1. Hg3SnTe2F6 (P-3m1): r2SCAN+rVV10 field gradient Vzz (Sn) 3.19 ×10²¹ V/m², field gradient's asymmetry (Sn) 0.00, field gradient Vzz (Te) -18.3 ×10²¹ V/m², field gradient's asymmetry (Te) 0.00, field gradient Vzz (F) 10.6 ×10²¹ V/m², field gradient's asymmetry (F) 0.13
2. Pd8Ga2Si (C2/m): r²SCAN field gradient Vzz (Ga) 4.38 ×10²¹ V/m², field gradient's asymmetry (Ga) 0.04, quadrupole coupling size (Ga) 18.1 MHz, highest NQR line (Ga) 9.05 MHz, field gradient Vzz (Si) -1.22 ×10²¹ V/m², field gradient's asymmetry (Si) 0.63
3. Ta8Nb2Al (P-1): r²SCAN field gradient Vzz (Nb) -1.43 ×10²¹ V/m², field gradient's asymmetry (Nb) 0.28, quadrupole coupling size (Nb) 11.1 MHz, highest NQR line (Nb) 1.84 MHz, field gradient Vzz (Al) 2.05 ×10²¹ V/m², field gradient's asymmetry (Al) 0.08
4. K2NaMgBr5 (Cmc21): r2SCAN+rVV10 field gradient Vzz (Na) 0.48 ×10²¹ V/m², field gradient's asymmetry (Na) 0.68, quadrupole coupling size (Na) 1.21 MHz, highest NQR line (Na) 0.652 MHz, field gradient Vzz (Mg) -0.65 ×10²¹ V/m², field gradient's asymmetry (Mg) 0.23